First-principles data

Compound & Symmetry & Case & Method & Remark & Surface energy [J/m2] \\
\hline
Ca$_{2}$Pd$_{2}$Bi & C2/c, #15 & (100) surface, 4.9 Å film & r2SCAN+SOC & doubtful: it includes the strain energy of another functional's geometry & 0.89 \\
Pt$_{3}$Au & P4/mmm, #123 & (110) surface, 7.9 Å film & HSE06 & doubtful: it includes the strain energy of another functional's geometry & 1.65 \\
cubic double perovskite Cs$_{2}$KInCl$_{6}$ & - & (110) surface, 15.4 Å film & HSE06 & - & 0.16 \\
Y$_{3}$Ru$_{2}$In & P4/mmm, #123 & (101) surface, 9.8 Å film & optB86b-vdW & doubtful: it includes the strain energy of another functional's geometry & 1.78 \\
Ni$_{3}$Cu$_{7}$ & C2/m, #12 & (100) surface, 12.4 Å film & HSE06 & doubtful: it includes the strain energy of another functional's geometry & 1.92 \\
Y$_{2}$Te$_{3}$ & Fddd, #70 & (100) surface, 8.6 Å film & SevenNet-l3i5 (machine-learned potential) & - & 0.64 \\
Ti$_{2}$Cr$_{2}$C$_{3}$ & C2/m, #12 & (110) surface, 11.3 Å film & HSE12s & doubtful: it includes the strain energy of another functional's geometry & 2.94 \\
Sc2C & P-3m1 & (10-10) surface, 11.4 Å film & LDA & doubtful: it includes the strain energy of another functional's geometry & 1.86 \\
TiIr$_{3}$ & P6$_{3}$/mmc, #194 & (10$\bar{1}$0) surface, 9.5 Å film & SG4 & doubtful: it includes the strain energy of another functional's geometry & 2.98 \\
VNiSi & Pnma, #62 & (010) surface, 3.5 Å film & PBEsol+SOC & - & 2.65 \\
MgTi$_{5}$N$_{6}$ & C2/m, #12 & (010) surface, 8.9 Å film & HSE06 & doubtful: it includes the strain energy of another functional's geometry & 3.34 \\
PbNbF$_{6}$ & Fm$\bar{3}$m, #225 & (001) surface, 8.8 Å film & PET-MAD-S 1.6 (machine-learned potential) & - & 0.14 \\
NaTl2AlF6 & Fm-3m & (110) surface, 11.7 Å film & PET-MAD-S 1.6 (machine-learned potential) & - & 0.43 \\
Ba2IrPdIn4 & Amm2 & (010) surface, 9.0 Å film & r2SCAN & - & 0.86 \\
MoZn$_{3}$ & P6$_{3}$/mmc, #194 & (0001) surface, 6.6 Å film & r2SCAN & - & 1.82 \\
La$_{3}$Ag$_{4}$Sn$_{2}$Ge$_{2}$ & C2/m, #12 & (110) surface, 6.5 Å film & r2SCAN+SOC & doubtful: it includes the strain energy of another functional's geometry & 1.05 \\
ZrTiAs$_{2}$Te$_{2}$ & Imm2, #44 & (100) surface, 7.2 Å film & SevenNet-l3i5 (machine-learned potential) & - & 0.83 \\
YRuSn2 & Cmcm & (001) surface, 7.4 Å film & PBEsol & - & 1.32 \\
Ba$_{2}$MgSeO$_{6}$ & Fm$\bar{3}$m, #225 & (110) surface, 8.4 Å film & HSE06 & - & 1.12 \\
WAu & Pm$\bar{3}$m, #221 & (110) surface, 13.6 Å film & MACE-MPA-0 (machine-learned potential) & - & -0.08 \\
MoSi2-type Au$_{2}$Al & I4/mmm, #139 & (100) surface, 11.7 Å film & MACE-MPA-0 (machine-learned potential) & - & 1.06 \\
Sc$_{4}$S & R$\bar{3}$m, #166 & (10$\bar{1}$1) surface, 5.8 Å film & HSE06 & doubtful: it includes the strain energy of another functional's geometry & 0.91 \\
Sr2SiO4 & Fddd & (010) surface, 12.7 Å film & HSE06 & - & 1.11 \\
Hf2CrSi2 & P4/mbm & (100) surface, 16.0 Å film & LDA & doubtful: it includes the strain energy of another functional's geometry & 2.91 \\